First-principles data

* zinc-blende tin monocarbide: M08-HX theoretical band gap 3.92 eV
* MnCdSe2 in Pmm2: GW (G0W0 from HSE06) (remark: not the ground state) theoretical band gap 1.50 eV